Computed values

Compound & Space group & Case & Method & Remark & Result \\
\hline
substitutional nitrogen (N_O) near the interface in an amorphous Al$_{2}$O$_{3}$-on-InGaZn$_{4}$O$_{7}$ stack, both layers amorphous & - & 2.2 Å deep in the a-InGaZn$_{4}$O$_{7}$ layer measured from interface 1, bonded to 4 Zn & HSE06 & one site in one model; a metastable level; the glass itself may hold the carrier; this method missed its lab check & Franck–Condon (vertical) transition level from charge +1 to 0, above E$_{v}$ of a-InGaZn$_{4}$O$_{7}$ 1.83 eV; E$_{rel}$ (q: +1 → 0, after the vertical transition) 1.15 eV; Franck–Condon (vertical) transition level from charge 0 to +1, above E$_{v}$ of a-InGaZn$_{4}$O$_{7}$ -0.12 eV; E$_{rel}$ (q: 0 → +1, after the vertical transition) 0.80 eV; ΔQ = (Σ m$_{i}$ ΔR_i²)^½ between charge states +1 and 0 4.1 amu^½ Å \\
surface reaction H$_{2}$O* → OH* + H* on the (211) face of iridium at an initial methylcyclopentadienyl (MeCp) coverage of 1.6 nm⁻² & - & 1.82 nm² surface supercell & optB88-vdW//rev-vdW-DF2 & not checked against measurements & energy change of the surface reaction, each species adsorbed on its own -0.73 eV \\
amorphous oxide of In and Ga in the atomic ratio 1:5 & - & Ga atom (bonded to 5 O; 3.48 Å from the defect) at interstitial H (charge -1; as H on metal; nearest metals Ga at 1.6 Å, In at 2.1 Å, Ga at 3.0 Å, Ga at 3.0 Å and Ga at 3.3 Å) & r2SCAN & not checked against measurements; a learned potential made the glass; usually not the lowest form at this charge; without the cell's charged background, about 0.2 eV higher per unit of positive charge; with the core hole its sign may differ & initial-state ΔBE(Ga 1s) vs. the Ga mean in the defect-free film -0.22 eV; defect-induced initial-state shift in the Ga 1s binding energy of the same atom 0.05 eV \\
hydroxylated monoclinic ZrO2(-111), with 4.5 bridging OH per nm² & - & C atom (in C4H11N2Zr; bonded to 2 H, N and Zr, and to Zr of the surface) of the adsorbed product of the step O-Zr(NMe2)3* → O-Zr(NMe2)(NMeCH2)* + HNMe2 (earlier: Zr(NMe2)4 binds at O-H and loses NMe2 as HNMe2), coverage 0.75 per nm² & r2SCAN ΔSCF on r2SCAN+rVV10 geometries & its lab check passed, but had no case like this; the product may have lower forms & C 1s binding energy (referenced to the vacuum level of the adsorbate-free surface, calibrated to one measured line) 288.51 eV \\
gold dialuminide & Fm$\bar{3}$m, No. 225 & nickel atom occupying an aluminum lattice site, chemical potentials bounded by the elemental phases or spontaneous vacancy formation, competing compounds not considered & r2SCAN & not checked against measurements & solution energy of Ni under Au-rich conditions, relative to bulk Ni 0.63 eV; solution energy of Ni under Al-rich conditions, relative to bulk Ni 1.36 eV \\
wurtzite zinc monoxide & P6$_{3}$mc, No. 186 & magnesium-silicon pair ($\mathrm{Mg_{Zn}}$–$\mathrm{Si_{Zn}}$), charge +2, Cs symmetry, local vibrational mode: the 6th highest of 9 found about its light atoms, mainly a stretch of O-Mg, in a phonon gap & r2SCAN & its lab check passed, but had no case like this; further local modes may be missing & harmonic frequency ω 346 cm⁻¹; harmonic wavenumber for ²⁸Si → ³⁰Si isotopic substitution at the Si atom of the defect 346 cm⁻¹; harmonic frequency with ²⁶Mg replacing ²⁴Mg at the defect's Mg site 342 cm⁻¹ \\
the reaction Al(iPr-amd)(C2H5)2* → Al(C2H5)2* + iPr-amd* on Al/Cu-terminated θ-CuAl2(101) & - & iPr-amd: N,N'-diisopropylacetamidinate & harmonic transition-state theory on RPBE//rev-vdW-DF2 & the reactant is unbound in this method, so this means little & base-10 logarithm of the forward reaction rate constant in s⁻¹ at 200 °C 11.4; base-10 logarithm of the forward reaction rate constant in s⁻¹ at 300 °C 11.7; base-10 logarithm of the forward reaction rate constant in s⁻¹ at 400 °C 11.9 \\
elemental silicon-I & - & substitutional oxygen, net spin moment: 1 μB for charge +1, 0 μB for charge 0 & r2SCAN + one-dimensional multiphonon theory with HSE06 coupling & it has rearranged away from the named sites; a lower electronic state was found; one charge would lose its carrier to a band; such values missed their lab check badly, and real capture can be far faster & direct nonradiative multiphonon hole capture cross section at T = 300 K, initial charge state 0 7.9e-18 cm² \\